Calculated properties

DD-PBE0 on HSE06 geometries predicts that zirconium-site osmium (OsZr) in monoclinic O$_{2}$Zr (charge +3, spin 1/2, about C1 symmetry, nucleus: O with 1 Os at 1.96 Å and 2 Zr at 2.16 to 2.17 Å, 1.96 Å from the atom with the most spin) has a ¹⁷O isotropic hyperfine coupling constant of -1.31 MHz, a ¹⁷O dipolar hyperfine coupling T (A∥ = a$_{iso}$ + 2T) of -5.60 MHz, an electric quadrupole interaction constant eQV_zz/h of O-17 of -6.85 MHz and a N↑ − N↓ in the atom's Voronoi cell of 0.021 electrons.
HSE06 predicts that the vacancy–niobium complex (VO–NbHf) in m-HfO$_{2}$ (charge -3, spin 1, on the O site with 3 Hf at a mean 2.08 Å, about C1 symmetry, nucleus: O with 3 Hf at 2.07 to 2.15 Å, 2.83 Å from the atom with the most spin) (remark: the ground state is unsure) has a ¹⁷O isotropic hyperfine coupling constant of -7.70 MHz, a ¹⁷O dipolar hyperfine coupling T (A∥ = a$_{iso}$ + 2T) of -1.15 MHz, an electric quadrupole interaction constant eQV_zz/h of O-17 of 1.76 MHz, a quadrupole asymmetry parameter of 0.42, a N↑ − N↓ in the atom's Voronoi cell of 0.026 electrons and a site-projected net spin of s character (PAW sphere) of 0.002 electrons.
DD-PBE0 on HSE06 geometries gives the lanthanum–germanium complex (LaAl–GeAl) in α-Al$_{2}$O$_{3}$ (charge +2, spin 1/2, about C1 symmetry, nucleus: O with 4 Al at 1.84 to 1.98 Å, 2.74 Å from the atom with the most spin) a ¹⁷O isotropic hyperfine coupling constant of -4.57 MHz, a ¹⁷O dipolar hyperfine coupling T (A∥ = a$_{iso}$ + 2T) of -4.49 MHz, an electric quadrupole interaction constant eQV_zz/h of O-17 of 2.26 MHz and a N↑ − N↓ in the atom's Voronoi cell of 0.023 electrons.
r2SCAN on HSE06 geometries predicts that the vacancy–lanthanum complex (VO–LaZr) in hafnium zirconium oxide HfZrO$_{4}$ [Pc] (polar orthorhombic phase, Hf and Zr in alternate (001) planes, charge 0, spin 1/2, on the O site with 1 Hf and 2 Zr at a mean 2.11 Å, about C1 symmetry, nucleus: O with 2 Zr at 2.13 to 2.27 Å and 2 Hf at 2.14 to 2.17 Å, 2.17 Å from the atom with the most spin) (remark: in a test radical the isotropic part was over 25% off the all-electron value) has a ¹⁷O isotropic hyperfine coupling constant of -10.5 MHz and a ¹⁷O dipolar hyperfine coupling T (A∥ = a$_{iso}$ + 2T) of -1.15 MHz.